Simulation summary

As measured, K2SiF6 (Fm-3m) has a density of 2.668 g/cm³ (hieratite, observed). Within r²SCAN+rVV10, cubic KSF (K2SiF6) in Fm-3m is found to have a mass density of 2.94 g/cc, a formation energy ΔE_cp relative to the most competing phases of 5 meV/atom and an atomisation energy per atom of 4.77 eV atom⁻¹.
Within GGA-PBEsol, hexagonal Pd3CoSr4As4 in P6_3/mmc is found to have a mass density of 6.32 g/cc, a formation energy ΔE_cp relative to the most competing phases of 35 meV/atom and an electronic density of states at the Fermi level N(E_F) of 0.43 per eV per atom.
Within r²SCAN+U, orthorhombic Cu4SiO6 in C222 is found to have a mass density of 5.22 g/cc and a formation energy ΔE_cp relative to the most competing phases of 67 meV/atom.
cubic Sc2Mn2SiF6 in Fd-3m was studied in r²SCAN+U, where its mass density equals 3.21 g/cc and its formation energy ΔE_cp relative to the most competing phases equals 334 meV/atom.
orthorhombic La2SrGeO6 in Pna2_1 (spin-unpolarized) was studied in r²SCAN+U, where its mass density equals 5.53 g/cc.
rhombohedral ZrCa2O3 in R-3 was studied in r2SCAN meta-GGA, where its mass density equals 4.44 g/cc, its formation energy ΔE_cp relative to the most competing phases equals 103 meV/atom and its atomisation energy per atom equals 6.08 eV atom⁻¹.
Within r²SCAN+rVV10, triclinic IrBiYO5 in P-1 is found to have a mass density of 9.09 g/cc, a formation energy ΔE_cp relative to the most competing phases of 59 meV/atom, an atomisation energy per atom of 5.57 eV atom⁻¹ and an electronic density of states at the Fermi level N(E_F) of 0.16 per eV per atom.
monoclinic MoAl2O6 in P2_1/c was studied in r2SCAN meta-GGA, where its mass density equals 4.17 g/cc, its formation energy ΔE_cp relative to the most competing phases equals 32 meV/atom and its atomisation energy per atom equals 6.06 eV atom⁻¹.